According to DFT-r2SCAN, a (100) slab of monoclinic CoFeMn [P21/m, No. 11] has a surface energy per unit area of 2.07 J/m2.
At the r²SCAN+rVV10 level, the (100) surface of AlSb [F-43m] shows a surface energy per unit area of 0.99 J/m2.